Calculated properties

DFT-PBEsol gives silver aluminum sulfide (AgAlS2) (space group Pm, no. 6) an E_f of -0.33 eV per atom.
rev-vdW-DF2 gives Ge2BiSb3Te8 (space group Cm) an atomic volume of 30.5 Å³ per atom.